Calculated properties

Mn2Al4GaGe (P-6m2) (1 + 1 superlattice) was studied in PET-OMat-S (machine-learned potential), where its bulk modulus B equals 108 GPa.